- ZrNbSi in Pnma, (010) surface, 5.4 Å film: r2SCAN surface energy per unit area 2.48 J/m²
- Co₂PtPd in P4/mmm, (1 1 0) slab, film thickness 3.7 Å: HSE06 theoretical E_gap 0.00 eV